compound & functional & remark & log10 of the forward rate constant in s⁻¹ (200 °C, per site at unit coverages) & log10 of the forward rate constant in s⁻¹ (300 °C, per site at unit coverages) & log10 of the forward rate constant in s⁻¹ (400 °C, per site at unit coverages) & log10 of the backward rate constant in s⁻¹ (300 °C, per site at unit coverages) \\
\hline
reaction Ru(C6H6)* + O* → Ru(cyclo[CCHCHCHCHCH])* + OH* on Ru(0001) & harmonic transition-state theory on optB88-vdW//rev-vdW-DF2 & the same calculation in rev-vdW-DF2 missed its lab check on barriers & -6.4 & -3.1 & -0.7 & 3.3 \\
surface reaction CCHCHCHCHC(ads) + O(ads) → CCHCHCCHC(ads) + OH(ads) on Rh(111) & harmonic transition-state theory on rev-vdW-DF2 & this method missed its lab check on barriers & 0.7 & 3.0 & 4.6 & 5.8 \\
the reaction HCOOH* + F* → HCOO* + HF* on Mo(111) & harmonic transition-state theory on optB88-vdW//rev-vdW-DF2 & the same calculation in rev-vdW-DF2 missed its lab check on barriers & 7.1 & 8.0 & 8.5 & 11.5 \\